Compound	Space group	Functional	Magnetic anisotropy constant [MJ/m³]	Magnetic anisotropy energy [meV per magnetic atom]
InTaTi4	C2/m, monoclinic	r2SCAN+SOC	0.45	0.075